DFT results

Formula, Case, Functional, Remark, log₁₀ of the surface reaction rate constant k (s⁻¹) from the adsorbed state at 25 °C, log₁₀ of the surface reaction rate constant k (s⁻¹) from the adsorbed state at 250 °C, log₁₀ of the surface reaction rate constant k (s⁻¹) from the adsorbed state at 600 °C
H-terminated Si(111) (one H per surface Si atom), "etch step (*Si)3SiH + I(g) → (*Si)3Si• + HI(g) (I• taking H), 1.15 nm² cell", transition-state theory on r²SCAN+rVV10, this method missed its lab check on barriers; semilocal DFT tends to lower or remove radicals' barriers; the products lie above the transition state; the saddle may be that of another motion, 7.0, 10.1, 11.8